Simulation summary

crystal & symmetry & functional & ρλ product along the least favorable axis [×10⁻¹⁶ Ω m²] \\
\hline
Sc2Zr3Ni2 & C2/m & DFT (r2SCAN) & 26.9 \\